First-principles data

otherwise H-saturated Si(001)(2×1), reaction I* + H* → HI(g) (recombinative desorption) at the two atoms of one dimer (Ge-I and Ge-H), in-plane supercell area 2.36 nm²
functional: transition-state theory on r2SCAN+rVV10
remark: this method missed its lab check on barriers; a lower path may exist; a spin crossing wasn't calculated
base-10 logarithm of the barrier-crossing rate constant in s⁻¹ at 400 °C: -4.1
base-10 logarithm of the barrier-crossing rate constant in s⁻¹ at 600 °C: 0.1
base-10 logarithm of the barrier-crossing rate constant in s⁻¹ at 800 °C: 2.8
base-10 logarithm of the barrier-crossing rate constant in s⁻¹ at 1000 °C: 4.6

TaN/ZnO/TaN stack in short circuit ((0001)-oriented wurtzite film, Ta-terminated (111) electrodes), 8-cation-layer monodomain film, rock-salt TaN electrodes strained to match it
functional: LDA on r2SCAN+rVV10 geometries
remark: not checked against measurements; an interface reacted; sensitive to the k-mesh; carriers spilled into the film in r2SCAN+rVV10, so barriers and fields reflect a pinned band edge, not the interface
internal electric field along the film normal (positive along the polarization): 0.1 MV/cm

adsorbate-free Cu(111), surface Cu atom (bonded to 9 Cu, and to Cl and Mo of the adsorbate; level with the adsorbate-free surface's top heavy atom; one of 2 alike) beside reacted MoOCl4 (split into Cl3MoO (on Cu) and Cl (on Cu)), at a coverage of 1.14/nm²
functional: r2SCAN ΔSCF on r2SCAN+rVV10 geometries
remark: its lab check passed, but had no case like this; other products may be lower
binding energy Eb of the copper 2p3/2 level with respect to the Fermi energy after calibration to one experimental line: 932.60 eV
Cu 2p3/2 core-level shift with respect to the substrate line: -0.20 eV
initial-state contribution to the Cu 2p3/2 core-level shift relative to the substrate peak: -0.30 eV
final-state component of the Cu 2p3/2 CLS (referenced to the substrate line): 0.10 eV

vdW heterojunction of 1L HfS2 on 1L GaS with antiparallel AbbA-BaC stacking order, stacking notation starts at the bottom, capitals mark anions, common in-plane lattice imposed on the layers
functional: rev-vdW-DF2 with spin-orbit coupling
remark: not checked against measurements
VBM relative to the vacuum level above (at 0.20 of the way from Γ to K): -6.323 eV
wavefunction weight on layer 1 from the bottom at the valence band edge Ev: 85 %
wavefunction weight on layer 2 from the bottom at the valence band edge Ev: 15 %
conduction band edge at M with respect to the vacuum level above the slab: -5.362 eV
CBM weight on layer 1 from the bottom: 1 %
CBM weight on layer 2 from the bottom: 99 %